Simulation summary

- amorphous SiO2 surface model (OH coverage = 4.1 nm⁻²), band of the O-C stretch of CH3 bonded to O (mixed with the antisymmetric Si-O stretch of O bonded to two Si; the lower in wavenumber of 2 such; one mode per cell) at the reacting site after the step O-H* + SiPh(OMe)3 → O-SiPh(OMe)2* + MeOH, 1.5 nm² cell: rev-vdW-DF2 (remark: one small patch, and a learned potential made the glass; the product may have lower forms) average bond length for the stretching mode 1.448 angstrom
- (111) surface of germanium covered by hydrogen atoms, band of the Ge-H stretch of GeH bonded to three Ge (one mode per cell) at the reacting site before the step GeH3(g) + H* → GeH4(g) (at a surface Ge atom), 1.2 nm² cell: rev-vdW-DF2 average bond length for the stretching mode 1.560 angstrom
- clean Si(001)-2×1, band of the symmetric Si-H stretch of SiH2 bonded to two Si (one mode per cell) at the reacting site after the step SiH2(g) → SiH2* (at the two atoms of one dimer (bare Si and bare Si)), 2.4 nm² cell: rev-vdW-DF2 (remark: the product may have lower forms) average bond length for the stretching mode 1.495 angstrom
- β-Si3N4(0001) with 6.0 NH2 and 6.0 NH per nm², band of the symmetric Hf-O stretch of O bonded to C and Hf (one mode per cell) at the reacting site after the step N-H* + Hf(OMe)4 → N-Hf(OMe)3* + MeOH, 1.5 nm² cell: DFT-PBEsol (remark: the product may have lower forms) average bond length for the stretching mode 2.011 angstrom